{"compound": "ThCu2Sb2", "space_group": "P-3m1", "method": "r2SCAN+rVV10", "ΔHf [eV atom⁻¹]": -0.45}
{"compound": "BaOs2B2", "space_group": "I4/mmm", "method": "DFT (r2SCAN)", "ΔHf [eV atom⁻¹]": -0.26}